4H-SiC (P63mc), Cl on C's site, 4H polytype, hexagonal (h) C site, charge -1, no free-carrier scattering, 1e20 defects/cm³, averaged over directions
functional: PBEsol (partly with r²SCAN force constants) + T-matrix and Boltzmann transport
remark: the same calculation in r2SCAN missed its lab check on dopants that give free carriers; the defect's scattering is probably a little low; from a small supercell, whose images affect the defect strongly
phonon thermal conductivity at 300 K with defect-induced force-constant changes but no mass difference: 207 W/m·K

adsorbate-free Si(001)-(2x1), band of the bend of GeH bonded to Ge and two Si (2 modes per cell) at the reacting site after the step Ge2H6(g) → Ge2H5* + H* (at the two atoms of one dimer (bare Ge and bare Ge)), 2.4 nm² cell
functional: r²SCAN+rVV10
remark: the product may have lower forms
harmonic frequency ω of the band's lowest-frequency mode: 551 cm^-1
maximum harmonic wavenumber among the band's modes: 569 cm^-1

borophosphosilicate glass with three B and two P to 14 Si (modelled as Si28B6P4O75), reaction P-O + H2S → P-SH + H-O of one molecule with one P-O bond, at one 1.57 Å bond picked as typical, with the attacked P bonded to 4 O, and the leaving O to 1 P and 1 Si at an angle of 123° to the bond, at the transition state
functional: r²SCAN+rVV10
remark: the glass is a bond-switching model
attacked-P Bader charge: 3.32 e
Bader charge q(O) of the leaving atom: -1.46 e
AIM charge on the sulfur atom from the reactant molecule: -0.14 e
partial charge (Bader) on the transferred H: 0.40 e

decomposition of surface-bound CH2NCHCH to surface-bound CHCHN and CH2 on aluminum-terminated Ni2Al3(10-11)
functional: r²SCAN+rVV10//rev-vdW-DF2
remark: the same calculation in rev-vdW-DF2 missed its lab check
Ea from the adsorbed reactant: 1.12 eV

monoclinic HfO2 (P21/c), Co on Hf's site, charge -2, 3 unpaired electrons
functional: HSE06 hybrid DFT
separation between cobalt and its 4th closest neighboring oxygen atom: 2.20 Å
Co–O stretching force constant for the 4th nearest O atom: 0.1 eV/Å²
separation between cobalt and its 5th closest neighboring oxygen atom: 2.25 Å
Co–O stretching force constant for the 5th nearest O atom: -0.1 eV/Å²
separation between cobalt and its 6th closest neighboring oxygen atom: 2.27 Å
Co–O stretching force constant for the 6th nearest O atom: -0.7 eV/Å²

gas-phase dissociative ionization e⁻ + CoH(iPr-amd) → CoH + iPr-amd⁺ (rearranged) + 2 e⁻, iPr-amd: N,N'-diisopropylacetamidinato
functional: r²SCAN-D4//ωB97X-D3(BJ)
remark: not checked against measurements
0 K thermochemical threshold energy: 9.15 eV

P vacancy near the interface of HfO2 on InP(001) with In surface termination, 8.0 Å into the InP from interface 1, the upper cation-terminated (001) face of InP against HfO2, at a site bonded to 4 In
functional: HISS
remark: one site in one model; a metastable level in HSE06; not converged with the cell's size; the same calculation in HSE06 missed its lab check
+3/+2 CTL relative to the InP VBM: 0.62 eV
+2/+1 CTL relative to the InP VBM: 0.27 eV
+1/0 CTL relative to the InP VBM: 1.44 eV

hydroxylated hexagonal (wurtzite) ZnO(10-10) with terminal OH at 3.0, bridging OH at 3.0 and H2O at 3.0 per nm², C atom (in C9H21O3Ti; bonded to H, O and 2 C; one of 3 alike) of the adsorbed product of the step O-H* + Ti(OiPr)4 → O-Ti(OiPr)3* + iPrOH, coverage 0.75 per nm²
functional: r²SCAN+rVV10
remark: the product may have lower forms
C–H bond length: 1.10 Å
C–O bond length: 1.43 Å
d(C–C): 1.52 Å
vertical position with respect to the top non-H surface atom prior to adsorption: 2.9 Å

α-cristobalite SiO2(101) with a single-silanol density of 4.9 nm⁻², band of the O-H stretch of weakly hydrogen-bonded OH bonded to Si (one mode per cell) at the reacting site before the step O-HfBr3* + H2S → O-HfBr2(SH)* + HBr (earlier: HfBr4 binds at O-H and loses Br as HBr), 1.6 nm² cell
functional: HSE06-D3(BJ)
remark: not checked against measurements
out-of-plane IR intensity per cell: 130 km/mol

amorphous In-Zn-O with In:Zn = 1:1, O atom (bonded to 1 In and 2 Zn; 2.91 Å from the defect) at interstitial H (charge +1; as a hydroxyl; nearest metals In at 2.6 Å, In at 2.7 Å, In at 2.8 Å, Zn at 3.0 Å and In at 3.1 Å)
functional: r2SCAN meta-GGA
remark: such values missed their lab check; a learned potential made the glass
¹⁷O C_Q: 4.41 MHz
quadrupolar asymmetry parameter ηQ: 0.23

a shorted capacitor of wurtzite ZnO (0001) between N-ended MoN(0001) electrodes, 8 cation planes thick, NiAs-type MoN strained to fit the film, abrupt single-domain model
functional: PBEsol with a finer k-mesh on r²SCAN+rVV10 geometries
remark: the same calculation in HSE06 missed its lab check; an electrode reconstructed; carriers spilled into the film in r2SCAN+rVV10, so barriers and fields reflect a pinned band edge, not the interface
n-type SBH (polarization away from the interface): 0.94 eV
electron barrier height for polarization directed toward the interface: 0.41 eV
hole Schottky barrier height with polarization pointing away from the interface: -0.23 eV
hole barrier height for polarization directed toward the interface: 0.31 eV

excess oxygen atom in a-TiB2, mean over cells, most stable site half filled in equilibrium with ideal triplet O2 gas
functional: r2SCAN meta-GGA
remark: not checked against measurements; the glass itself settled at a site, which makes this unsure; a most stable site has a host atom moved to another place, and a lower one may have been missed; a learned potential made the glass
log10 gas pressure (bar, 25 °C): -122.4
log10 gas pressure (bar, 100 °C): -95.9
log10 gas pressure (bar, 400 °C): -48.9

polar o-Hf0.5Zr0.5O2 co-doped on the cation sublattice with Ge (6.25%) and Ce (6.25%), stress-free, one quasi-random Hf14Zr14Ge2Ce2O64 cell, uniform polarization reversal through the tetragonal structure
functional: DFT (PBEsol)
remark: the same calculation in r2SCAN+rVV10 missed its lab check; probably an upper bound; real films switch at far lower fields
intrinsic Ec from the steepest slope of the path (forward): 7.2 MV/cm
Ec (intrinsic, max. path slope, backward): 10.4 MV/cm

bixbyite In2O3 (Ia-3), Ga on In's site next to Hf on In's site, charge +1, on the In site with 6 O at 2.18 Å and the In site with 6 O at 2.13 to 2.23 Å
functional: r2SCAN meta-GGA
remark: such values missed their lab check
initial-state O 1s core-level shift ΔEB with respect to the perfect crystal for the atom at 3.0 Å from the defect centre: 0.38 eV
initial-state O 1s core-level shift ΔEB with respect to the perfect crystal for the atom at 3.1 Å from the defect centre: 0.28 eV
initial-state O 1s core-level shift ΔEB with respect to the perfect crystal for the atom at 3.6 Å from the defect centre: 0.40 eV
oxygen 1s initial-state core-level shift (CLS) in binding energy with respect to the pristine crystal, for the one atom with the lower value among 2 inequivalent types 3.7 Å from the center of the defect: 0.39 eV
initial-state chemical shift of the oxygen 1s binding energy, referenced to the perfect lattice, for the atom with the higher value of 2 distinct kinds lying 3.7 Å from the centre of the defect: 0.46 eV
oxygen 1s initial-state core-level shift (CLS) in binding energy with respect to the pristine crystal, for the one atom with the lower value among 2 inequivalent types 3.9 Å from the center of the defect: 0.21 eV

amorphous In-Ga-O with In:Ga = 1:1, O atom (of a hydroxyl; neighbours Ga at 1.87 Å (which has 4 O), In at 2.16 Å (5 O); H at 0.996 Å; 1.0 Å from the defect) at interstitial H (charge +1; as a hydroxyl; nearest metals Ga at 2.3 Å, Ga at 2.5 Å, In at 2.7 Å, In at 2.8 Å and Ga at 3.3 Å)
functional: LAK on r²SCAN geometries
remark: such values missed their lab check; a learned potential made the glass; includes a lasting rearrangement of the glass
¹⁷O C_Q: 6.03 MHz
quadrupolar asymmetry parameter ηQ: 0.41

SiO2 on (110) silicon, Si atom (bonded to 1 O at 1.65 Å and 3 Si at 2.33 to 2.38 Å; bonded to the added O; 0.8 Å into the Si from the interface) at interstitial O (charge 0; 0.7 Å into the Si from the interface) in a stack
functional: HSE06 hybrid DFT
remark: one small model of the interface
IAO partial charge on Si in the ground state: 0.37 e